hexagonal cobalt disilicide (CoSi2) (P6/mmm) by r²SCAN (remark: doubtful: it includes the strain energy of another functional's geometry) -> total energy with respect to the Cmce structure 828.6 meV per atom
hexagonal stannous oxide (SnO) (P6_3mc) by LDA (remark: doubtful: it includes the strain energy of another functional's geometry) -> total energy with respect to the Cmce structure 332.5 meV per atom
cubic lead monoxide (PbO) (Fm-3m) by vdW-DF-cx (remark: doubtful: the reference from which the result counts may be unsound) -> total energy with respect to the Cmce structure 77.28 meV per atom
hexagonal BiSn (P6_3/mmc) by WC (remark: doubtful: it includes the strain energy of another functional's geometry) -> total energy with respect to the Cmce structure 42.79 meV per atom